Simulation summary

Compound & Symmetry & Theory & Result \\
\hline
Ca2RuO4 & Pbca & r2SCAN meta-GGA & electron effective mass 5.80 m0 \\
FrGdSe2 & R-3m, rhombohedral & r²SCAN+rVV10 & valence-band hole effective mass within the ab plane 0.67 m0; hole effective mass along the c axis 4.7 m0 \\
Sc4ZnGa & P21/m & r2SCAN meta-GGA & magnetization M 0.0 μB per atom \\
BaPr2CoS5 & I4/mcm, tetragonal & r2SCAN meta-GGA & Néel temperature T_N with the 4f magnetic moments neglected 42 K; T_MF (4f moments excluded) 58 K; Curie–Weiss temperature excluding 4f moments -58 K; magnon bandwidth 9.9 meV; maximum magnon propagation speed 6.4 km/s; magnon velocity (minimum) 4.6 km/s \\
Ra2P2S6 & P21/c, monoclinic & r²SCAN+rVV10 & atomic volume 26 A^3/atom \\
CmBN2 & R-3c, rhombohedral & r2SCAN meta-GGA & electron effective mass in the ab plane 1.4 m0; electron effective mass along the c axis 1.1 m0 \\
C17H11NO4 & P-1, triclinic & r²SCAN+rVV10 & C 2p orbital occupancy per atom 2.7; VBM-referenced center of mass of the occupied C 2p partial DOS -4.55 eV; H 1s orbital occupancy per atom 0.7; VBM-referenced center of mass of the occupied H 1s partial DOS -5.12 eV; O 2p orbital occupancy per atom 4.5; VBM-referenced center of mass of the occupied O 2p partial DOS -3.07 eV \\
Mg3Rh2CuIn3 & P-62m, hexagonal & r2SCAN meta-GGA & 450 nm reflectance 52 %; 550 nm reflectance 64 %; 633 nm reflectance 70 %; 650 nm reflectance 71 % \\
CaLaPd4Al2 & P-6m2, hexagonal & r2SCAN meta-GGA & reflection dip wavelength λ_dip 480 nm; minimum reflectance of the dip 37 % \\
Ca2ZnIn & P4/mmm, tetragonal & r2SCAN meta-GGA & L* 79; colour parameter a* 3; b* value -5; CIELAB chroma C* 6 \\
RbLi2MnCl6 & P1, triclinic & r²SCAN+U+rVV10 & effective mass of holes at an angle of 19° to [1−1−1] 1.4 m0; effective mass of holes at an angle of 14° to [11−1] 3.9 m0; effective mass of holes at an angle of 16° to [1−11] 6.5 m0 \\
Cs6VCl8 & Fm-3m, cubic & HSE06 hybrid DFT & calculated direct gap E_g^dir 3.24 eV \\
TeSe & Cmcm, orthorhombic & r²SCAN+rVV10 & Te 5s orbital occupancy per atom 1.9; centroid of the occupied Te 5s PDOS (E_F = 0) -11.63 eV; Te 5p orbital occupancy per atom 3.8; centroid of the occupied Te 5p PDOS (E_F = 0) -3.70 eV; Se 4p orbital occupancy per atom 4.3; centroid of the occupied Se 4p PDOS (E_F = 0) -3.31 eV \\
Pb2YSbO6 & C2/m & r2SCAN meta-GGA & hole effective mass along [010] 0.96 m0; hole effective mass at 12° from the a axis 1.4 m0; hole effective mass at 12° from the normal to the ab plane 3.2 m0 \\
RhPt3 & Pm-3m, cubic & r2SCAN meta-GGA & magnetic moment at the Rh site 0.84 μ_B; magnetic moment at the Pt site 0.43 μ_B \\
BaRu(BO3)2 & R-3c & r2SCAN meta-GGA & Ba 5p orbital occupancy per atom 5.9; VBM-referenced center of mass of the occupied Ba 5p partial DOS -12.17 eV; Ru 4d orbital occupancy per atom 5.8; VBM-referenced center of mass of the occupied Ru 4d partial DOS -3.89 eV; B 2p orbital occupancy per atom 1.0; VBM-referenced center of mass of the occupied B 2p partial DOS -6.29 eV \\
Sr2Ge2Bi & P4/mbm, tetragonal & r²SCAN+rVV10 & average Bader volume of Sr 20.2 Å³; average Bader volume of Ge 31.1 Å³; average Bader volume of Bi 39.5 Å³ \\
RbHgFe2Cl8 & C2/m, monoclinic & r²SCAN+U+rVV10 & average Bader volume of Rb 28.7 Å³; average Bader volume of Hg 27.2 Å³; average Bader volume of Fe 11.2 Å³; average Bader volume of Cl 31.9 Å³ \\
SrMn4S8 & R-3m, rhombohedral & r2SCAN meta-GGA & magnetization M 0.4 μB per atom \\
Zn2MnNpO6 & R-3, rhombohedral & r²SCAN+U & atomic volume 12 A^3/atom \\
Sc4AuIn3 & P4/mmm, tetragonal & r2SCAN meta-GGA & magnetization M 0.0 μB per atom \\
CdBiSb & C2, monoclinic & r²SCAN+rVV10 & imaginary part of the interband dielectric function at 0.5 eV 47; imaginary part of the interband dielectric function at 0.75 eV 38; imaginary part of the interband dielectric function at 1 eV 46; imaginary part of the interband dielectric function at 1.25 eV 49; imaginary part of the interband dielectric function at 1.5 eV 49; imaginary part of the interband dielectric function at 2 eV 39 \\
ZrGeMoO6 & P42nm, tetragonal & r²SCAN+U & electron DOS mass m_de 14 m0; CB effective density of states at room temperature 1.3e+21 cm^-3; E(next same-spin CB) − E(lowest CB) 0.00 eV; hole effective mass m_h* 10 m0; hole density-of-states effective mass 16 m0; valence-band effective DOS at room temperature 1.6e+21 cm^-3 \\
AgBiTe2 & R-3m, rhombohedral & r²SCAN+rVV10 & electric field gradient V_zz at Te 1.57 ×10²¹ V/m²; EFG asymmetry (Te) 0.00 \\